{"compound": "HgTeO₃", "space_group": "P2₁, No. 4", "method": "r2SCAN+rVV10", "atomic volume [Å^3/atom]": 15.8}
{"compound": "PrPtSb", "space_group": "P6₃mc, No. 186", "method": "r2SCAN+rVV10", "spin polarization of the current (negative for minority spin) [%]": 0.0, "square root of the Fermi-surface average of v_F² [10⁵ m/s]": 4.36, "smallest principal plasma frequency [eV]": 1.61, "ρ_0λ [10⁻¹⁶ Ω m²]": 46.8, "resistivity–mean free path product along the most favorable axis [10⁻¹⁶ Ω m²]": 39.4, "ρ × λ (worst-case axis) [10⁻¹⁶ Ω m²]": 75.4}
{"compound": "PdCu4Al2", "space_group": "I4/mmm", "system": "wavelength: 800, thickness: 10", "method": "PBEsol, from the optical spectrum", "Drude plasma frequency [eV]": 7.31}
{"compound": "Sn₂TeCl₂", "space_group": "C2/m, No. 12", "method": "r2SCAN+rVV10", "atomic volume [Å^3/atom]": 30.0}
{"compound": "AuSbSe", "space_group": "Cm, No. 8", "method": "r2SCAN+D4", "atomic volume [Å^3/atom]": 23.6}
{"compound": "marcasite-type RuTe₂", "method": "r2SCAN", "clamped-ion dielectric permittivity ε(∞)": 17.71, "lowest optical phonon frequency at Γ [cm⁻¹]": 106, "highest optical phonon frequency for q → 0 including the nonanalytic term [cm⁻¹]": 267, "average frequency ω_avg of the polar lattice vibrations [cm⁻¹]": 189}
{"compound": "CaScSbTe", "space_group": "P4/mmm, No. 123", "method": "r2SCAN with spin-orbit coupling", "E_inv (r2SCAN, negative for inverted bands) [eV]": -0.50}
{"compound": "RbSbSe₂", "space_group": "C2/c, No. 15", "method": "r2SCAN+rVV10", "net magnetic moment μ [μB per atom]": 0.00}